Calculated properties

[r²SCAN ΔSCF on r²SCAN+rVV10 geometries] adsorbate-free Ta (110) facet, C atom (in C3H9Si; bonded to 3 H and Si) of reacted SiHMe3 (split into C3H9Si (on Ta) and H (on Ta)), surface coverage 0.81 nm⁻² (remark: its lab check passed, but had no case like this; other products may be lower): C 1s BE (vs. EF, one-point calibration to experiment) = 283.83 eV
[r²SCAN] non-crystalline Ga-Zn oxide of metal composition Ga:Zn = 2:1, O atom (bonded to 2 Ga and 1 Zn; 2.55 Å from the defect) at an O vacancy (charge 0; the missing O was bonded to 2 Ga and 1 Zn; nearest metals Ga at 1.5 Å, Ga at 1.5 Å, Zn at 2.3 Å, Ga at 2.9 Å and Ga at 3.3 Å) (remark: such values missed their lab check; a learned potential made the glass): electric quadrupole coupling constant C_Q of the O-17 nucleus = 5.16 MHz, ηQ = 0.23
[LAK on r²SCAN geometries] non-crystalline Ga-Zn oxide of metal composition Ga:Zn = 1:1, Ga atom (bonded to 4 O at 1.84 to 1.94 Å), quenched sample no. 7, free of defects (remark: such values missed their lab check; a learned potential made the glass): ⁷¹Ga QCC (C_Q) = 24.6 MHz
[HSE06 on r²SCAN geometries] non-crystalline In-Ga oxide of metal composition In:Ga = 1:1, O atom (bonded to 2 In and 2 Ga; to 2 In and 1 Ga without the defect; 3.97 Å from the defect) at an O vacancy holding one H (charge -1; as H on metal; the missing O was bonded to 1 In and 2 Ga; nearest metals Ga at 1.7 Å, In at 2.0 Å, Ga at 3.0 Å, Ga at 3.5 Å and Ga at 3.5 Å) (remark: such values missed their lab check; a learned potential made the glass; it may ionize in a larger cell; metals trap two of the electrons, and in HSE06 such forms are almost never as stable as charge +1; includes a lasting rearrangement of the glass): electric quadrupole coupling constant C_Q of the O-17 nucleus = 2.27 MHz